revTPSS run on Al4 Nb2 Zr1 in I4/mmm finished: DOS within ~0.4 eV of EF = 0.445 states/eV per atom
PET-OMat-S (machine-learned potential) run on Br2 Cl4 Rb2 Ti1 in I4/mmm finished: K0 = 10 GPa
PBEsol+DMFT run on MgZr3Co2 in P4/mmm finished: calculated band gap Eg = 0.00 eV
DFT-r2SCAN run on Al2 Ga1 In3 Sb6 in P2, substitutional Tl on the Al site, 1/4 substitution finished: substitutional energy = 0.76 eV